Calculated properties

MoSiC2 (space group P3m1, No. 156), As_{C} (next to 4 Mo), 1 out of 16 by PBEsol (remark: doubtful: it includes the strain energy of another functional's geometry) => substitution energy 0.7 eV
Sr2RuSnO6 (space group I4/m), Ga substituting for Ru, 1 in 4 by r2SCAN (remark: doubtful: it includes the strain energy of another functional's geometry) => substitution energy -2.9 eV
Cs2AgYCl6 (space group I4/mmm, No. 139), S_{Cl}, 1 out of 18 by PBEsol => substitution energy 2.8 eV
SnSTe (space group P3m1, No. 156), Cl_{S} (site 1 of 2), 1 out of 8 by MACE-MPA-0 (machine-learned potential) (remark: doubtful: it includes the strain energy of another functional's geometry) => substitution energy -0.7 eV
zinc-blende SiC, Ga_{Si}, 1 out of 27 by PBEsol => substitution energy 2.6 eV
Zn4TeSe3 (space group P-43m, No. 215), S_{Te}, 1 out of 4 by PBE+D3 (remark: doubtful: it includes the strain energy of another functional's geometry) => substitution energy -1.3 eV
Na2BaSi4 (space group Ima2), Ca substituting for Na (13-fold site), 1 in 8 by SevenNet-0+D3(BJ) (machine-learned potential) => substitution energy -0.9 eV
B2SbAs (space group P-4m2), Si substituting for Sb, 1 in 8 by PET-OMAD-S (machine-learned potential) => substitution energy -0.6 eV
D022 NbAl3 (space group I4/mmm, No. 139), Hf_{Nb}, 1 out of 9 by LDA => substitution energy 0.2 eV
Cd3ZnS2Se2 (space group Pm), In substituting for Cd (site 3 of 3), 1 in 12 by PBE => substitution energy 0.8 eV
W3S5Se (space group Cm, No. 8), Ta_{W} (next to 5 S and 1 Se), 1 out of 9 by r2SCAN (remark: doubtful: it includes the strain energy of another functional's geometry) => substitution energy -0.9 eV
CaHfAs2 (space group R-3m, No. 166), Sc_{Hf}, biaxially strained by -0.5% in the (0001) plane ({111} in cubic notation), substituted fraction 1/7 by PBEsol => substitution energy -0.2 eV